{"formula": "α-quartz SiO2(10-10) with 7.6 vicinal silanols per nm²", "case": "band of the O-H stretch of weakly hydrogen-bonded OH bonded to Si (5 modes per cell), 1.3 nm² cell", "xc": "rev-vdW-DF2", "⟨d⟩ of the stretching bonds [Å]": 0.984}
{"formula": "Si(100)-(2×1), with one NH2 and one H on each dimer, and every NH2 on the same side of the row", "case": "band of the Si-H stretch of SiH bonded to three Si (4 modes per cell), 1.2 nm² cell", "xc": "rev-vdW-DF2", "⟨d⟩ of the stretching bonds [Å]": 1.511}